First-principles data

1. near-interface Si dangling bond with three O back-bonds at SiO2/Si-strained Si0.5Ge0.5(001), 3.6 Å into the amorphous SiO2 from interface 2, total charge 0, reaction: Si-H + NH3 → Si-NH2 + H2: HISS (remark: one path at one site in one model; an end point may not be fully relaxed; not checked against measurements) TS energy vs. isolated neutral passivated site + NH3(g) 1.72 eV